First-principles data

HSE06-D3(BJ)//r²SCAN+rVV10 gives the reaction [C2H3O2]* + WF6 → F* + [C2H3O2]WF5* at a full inhibitor layer of acetic acid (bound by AcOH + OH* → C2H3O2* + H2O; 5.4 per nm²) on a-Al₂O₃ (7.2 OH/nm²) (1.11 nm² cell) (remark: not checked against measurements; one patch of a glass that a learned potential made; other bonds change too; the reference layer relaxed to a lower form; the slab has a lower form) an energy change of reaction from isolated reactants to adsorbed products of 0.28 eV.
ωB97M-V//r²SCAN+rVV10 gives the reaction N-H* + HfCl4 → N-HfCl3* + HCl at a full inhibitor layer of CF3COOH (bound by CF3COOH + NH2* → C2O2F3* + NH3; 3.4 per nm²) on a-Si₃N₄ slab terminated by NH₂ (4.3 nm⁻²) and NH (4.3 nm⁻²) (1.16 nm² cell) (remark: not checked against measurements; its edge-sharing tetrahedra may be unusually reactive; one patch of a glass that a learned potential made; the slab has a lower form) an energy change of reaction from isolated reactants to adsorbed products of 0.05 eV and a reaction energy between isolated reactants and isolated products of 0.00 eV.
r²SCAN+rVV10 predicts that the reaction Si-O + NH3 → Si-NH2 + H-O of one molecule with one Si-O bond in amorphous SiO₂ containing one OH for every six silicon atoms (simulated as Si₃₆O₇₅H₆) (at one 1.63 Å bond picked for a low transition state, with the attacked Si bonded to 4 O, and the leaving O to 2 Si at an angle of 138° to the bond) (remark: this method missed its lab check on reaction energies; the glass is a bond-switching model) has a product-state energy with the free molecule plus empty glass as the zero of energy (negative = more stable) of 0.00 eV.
rev-vdW-DF2 on r²SCAN+rVV10 geometries gives the reaction Si-CH3 + HCl → Si-Cl + CH4 of one molecule with one Si-CH3 bond in porous methylated silica glass (SiCOH) containing two CH3 groups per three Si (modeled by Si₂₇C₁₈O₄₅H₅₄) (at one 1.83 Å bond picked as typical, with the attacked Si bonded to 3 O and 1 C, and the leaving C to 3 H and 1 Si at angles of 110°, 111° and 111° to the bond) (remark: the same calculation in r2SCAN+rVV10 missed its lab check on reaction energies; the glass is a bond-switching model) an energy change on reaction (starting from the free gas and the empty glass, by-product lost to the gas phase, negative if energetically favoured) of -0.85 eV.
optB88-vdW//rev-vdW-DF2 predicts that the reaction AlH(CH3)* → Al(CH3)* + H* on Al/Sc-terminated Al3Sc(111) (remark: this method puts whole depositions too far uphill) has a reaction energy with each species adsorbed separately of -0.02 eV.
r²SCAN+rVV10//rev-vdW-DF2 predicts that the H-transfer step from adsorbed CH₂C(C)CC(CH)CH₂ to the Ru(10-15) surface, CH₂C(C)CC(CH)CH₂* → CH₂C(C)CC(CH)CH* + H* (remark: not checked against measurements) has a reaction energy with each species adsorbed separately of 0.49 eV.
RPBE//rev-vdW-DF2 predicts that the reaction Al(CH3CH(CH2)CH3)(N(CH3)2)* → Al(N(CH3)2)* + CH3CH(CH2)CH3* on Al-terminated Al3Ta(110) (remark: this method puts whole depositions too far uphill) has a reaction energy with each species adsorbed separately of 0.75 eV.
ωB97M-V//r²SCAN+rVV10 gives the reaction [C4H12NSi]* + Mo(cht)(CO)3 → [C4H12NSi]Mo(cht)(CO)2* + CO (Mo(cht)(CO)3 = tricarbonyl(cycloheptatriene)molybdenum) at a full inhibitor layer of bis(dimethylamino)dimethylsilane (bound by SiMe2(NMe2)2 + H* → SiC4H12N* + C2H7N; 2.1 per nm²), less one molecule per cell, on a-SiO₂ (4.1 OH/nm²) (1.45 nm² cell) (remark: not checked against measurements; one patch of a glass that a learned potential made; the reference layer relaxed to a lower form; the slab has a lower form) an energy change of reaction from isolated reactants to adsorbed products of 0.27 eV and a reaction energy between isolated reactants and isolated products of 0.48 eV.
optB88-vdW//r²SCAN+rVV10 predicts that the reaction [C2H3O2]* + MoO2Cl2 → Cl* + [C2H3O2]MoO2Cl* at a full inhibitor layer of acetic acid (bound by AcOH → C2H3O2* + ½ H2; 7.4 per nm²) on clean W(110) surface (1.48 nm² cell) (remark: not checked against measurements) has an energy change of reaction from isolated reactants to adsorbed products of 0.58 eV.
optB88-vdW//rev-vdW-DF2 gives the elementary step acac* + NH₃* -> Hacac* + NH₂* on the Ni(111) surface (Hacac: acetylacetone (enol), acac: acetylacetonate) (remark: not checked against measurements) a reaction energy with each species adsorbed separately of 0.51 eV.
RPBE//rev-vdW-DF2 gives the splitting of Al(CH₃)F₂* into AlF₂* and CH₃* on the Al₃Ti(110) surface with aluminum as the outermost layer (remark: this method puts whole depositions too far uphill) a reaction energy with each species adsorbed separately of 0.49 eV.
r²SCAN+rVV10//rev-vdW-DF2 gives RhCl(CO)₂* dissociation into RhCl(CO)* and CO* on the Al/Rh-terminated RhAl(110) surface (remark: this method puts whole depositions too far uphill) a reaction energy with each species adsorbed separately of -0.71 eV.
rev-vdW-DF2 predicts that CHCHC* dissociation to CHC* + CH* on Si-terminated WSi₂(112) (tetragonal phase) (remark: not checked against measurements; the surface itself rearranges) has a reaction energy with each species adsorbed separately of 0.10 eV.
r²SCAN+rVV10//rev-vdW-DF2 gives the conversion of adsorbed NH₃ and adsorbed oxygen into adsorbed NH₂ and adsorbed OH on Mo(111) (remark: not checked against measurements) a reaction energy with each species adsorbed separately of -0.16 eV.
r²SCAN+rVV10//rev-vdW-DF2 gives the reaction cyclo[CH2CH2CHCHCH]* → CpH* + H* on N-terminated ε-TaN(10-11) (remark: not checked against measurements) a reaction energy with each species adsorbed separately of -0.87 eV.
RPBE//rev-vdW-DF2 gives the dissociation of adsorbed EtCp into cyclo[C(CHCH₃)CHCHCHCH]* and H* on the Ir(211) surface (remark: not checked against measurements) a reaction energy with each species adsorbed separately of -0.24 eV.
RPBE//r²SCAN+rVV10 gives the ligand transfer Cl* + H(Me2amd) → Me2amd* + HCl (Me2amd = N,N'-dimethylacetamidinate), which hands Me2amd to a top Mg atom (originally bonded to 5 Cl) on MgCl2(10-14) (1.56 nm² cell) (remark: not checked against measurements; the product has a lower form) a ΔE (separated reactants → separated products) of 1.34 eV and a desorption energy of the volatile product of -0.04 eV.
RPBE//rev-vdW-DF2 predicts that cleavage of hydrogen from surface-bound CHNH₂, with CNH₂ and H both staying adsorbed, on NbSi₂(10-12) terminated by silicon (remark: not checked against measurements; the surface itself rearranges) has a reaction energy with each species adsorbed separately of 0.01 eV.
rev-vdW-DF2//r²SCAN+rVV10 gives the etch step (*Si)2(*SiCl)Si• + FNO(g) → (*Si)2(*SiCl)SiF + NO(g) (the dangling bond taking F from FNO) on Si(100)-(2×1), with one Cl on each dimer atom (1.18 nm² cell) (remark: not checked against measurements) a ΔE_rxn with reactants and products at infinite separation of -2.53 eV, an energy change on forming the adsorbed products from the separated reactants of -2.64 eV and a desorption energy E_des of the volatile product of 0.11 eV.
optB88-vdW//rev-vdW-DF2 predicts that the reaction SiFI* → SiI* + F* on Si-terminated PtSi(011) (axes b < a < c) (remark: not checked against measurements) has a reaction energy with each species adsorbed separately of -0.43 eV.
rev-vdW-DF2//r²SCAN+rVV10 gives the reaction aniline → NHPh* + H* (by N-H scission, opening one of the surface's Si-Ge bonds) on Si0.5Ge0.5(100), with OH on each dimer's Si and H on its Ge, on alternate sides of the row (1.22 nm² cell) (remark: not checked against measurements; one random arrangement of the alloy) a reaction energy from the separated reactants to the adsorbed products, with the surface annealed of -0.71 eV.
r²SCAN+rVV10//rev-vdW-DF2 predicts that CHCHCHCCH* dissociation to CHCHCCH* and CH* on the silicon-terminated hexagonal MoSi₂(10-11) surface (remark: not checked against measurements) has a reaction energy with each species adsorbed separately of -0.39 eV.
optB88-vdW//rev-vdW-DF2 predicts that the reaction HCOOH* → CHOH* + O* on Rh(211) precovered with 1.7 hfac per nm² (1.78 nm² cell, hfac: hexafluoroacetylacetonate) (remark: not checked against measurements; the search may have missed a lower arrangement of the layer) has a reaction energy with each species adsorbed separately of 0.17 eV.
rev-vdW-DF2 gives the splitting of surface-bound Mo(NH₃)Br into surface-bound Mo(NH₃) and one bromine adatom on the (001) face of beta-Mo₂N terminated by molybdenum and nitrogen (remark: this method puts whole depositions too far uphill) a reaction energy with each species adsorbed separately of 0.04 eV.
optB88-vdW//rev-vdW-DF2 predicts that the reaction TiCpCl3* + AlI2* → TiCpCl2* + AlClI2* on Al-terminated γ-TiAl(110) (remark: this method puts whole depositions too far uphill) has a reaction energy with each species adsorbed separately of -0.84 eV.
RPBE//rev-vdW-DF2 gives the reaction CH2C(O)CHC(O)CHO* → CH2C(O)CHC(O)CO* + H* on Cu(111) (remark: not checked against measurements) a reaction energy with each species adsorbed separately of 0.27 eV.
RPBE//rev-vdW-DF2 gives the reaction Ti(N(CH3)2)2Cl2* → Ti(N(CH3)2)Cl2* + N(CH3)2* on Si-terminated C54-TiSi2(111) (remark: this method puts whole depositions too far uphill) a reaction energy with each species adsorbed separately of -0.15 eV.
r²SCAN+rVV10//rev-vdW-DF2 gives the reaction (Cp)* → cyclo[CCHCHCHCH]* + H* on Ni-terminated δ-Ni2Si(100) (axes b < a < c) (remark: not checked against measurements) a reaction energy with each species adsorbed separately of 0.50 eV.
optB88-vdW//r²SCAN+rVV10 predicts that the reaction O-[C4H12NSi]* + MoCl5 → O-MoCl4* + [C4H12NSi]Cl* at a full inhibitor layer of bis(dimethylamino)dimethylsilane (bound by SiMe2(NMe2)2 + H* → SiC4H12N* + C2H7N; 2.0 per nm²), less one molecule per cell, on a-TiO₂ (4.1 OH/nm²) (1.46 nm² cell) (remark: not checked against measurements; one patch of a glass that a learned potential made) has an energy change of reaction from isolated reactants to adsorbed products of -0.95 eV.
optB88-vdW//rev-vdW-DF2 gives the reaction cyclo[CCHCHCHCH]* → CHCHCHCHC* on Si-terminated TiSi(210) (axes b < c < a) (remark: not checked against measurements) a reaction energy with each species adsorbed separately of 0.35 eV.
r²SCAN+rVV10 predicts that the reaction Hf-O + HBr → Hf-Br + H-O of one molecule with one Hf-O bond in glassy HfO₂ (at one 2.12 Å bond picked as typical, with the attacked Hf bonded to 6 O, and the leaving O to 4 Hf at angles of 89°, 102° and 137° to the bond) (remark: this method missed its lab check on reaction energies; a learned potential made the glass; other bonds change too; the search is unsure in glasses with a metal; the molecule falls apart with no barrier) has a product-state energy with the free molecule plus empty glass as the zero of energy (negative = more stable) of 2.53 eV.
HSE06-D3(BJ)//r²SCAN+rVV10 gives the reaction Ru(chd)(CO)3 → Ru(chd)(CO)2* + CO (Ru(chd)(CO)3 = tricarbonyl(1,3-cyclohexadiene)ruthenium) on hydroxylated monoclinic ZrO₂(-111) with 4.5 bridging OH nm⁻² (1.33 nm² cell) (remark: not checked against measurements) an energy change of reaction from isolated reactants to adsorbed products of -0.19 eV, a reaction energy between isolated reactants and isolated products of 0.13 eV and an E_des of the gaseous product of 0.32 eV.